compound  space group  theory  result
GaAl3B2As5P  No. 8  DFT (PBE)  mean distance from P to its nearest neighbour 2.049 Å; mean distance from As to its nearest neighbour 2.205 Å
Al2B3As2P3  No. 8  DFT (PBEsol)  mean distance from P to its nearest neighbour 1.999 Å; mean distance from As to its nearest neighbour 2.090 Å
GaAl3B2AsP5  Cm  DFT (PBE)  mean distance from P to its nearest neighbour 2.084 Å; mean distance from As to its nearest neighbour 2.175 Å
InBAl2Sb3P  No. 38  DFT (PBEsol)  mean distance from P to its nearest neighbour 2.221 Å